* BaMg<sub>2</sub>Bi<sub>2</sub> [#164]: r2SCAN+rVV10 formation enthalpy -0.79 eV per atom
* KCu<sub>6</sub>O<sub>8</sub> [#12]: r2SCAN+U+rVV10 formation enthalpy -0.67 eV per atom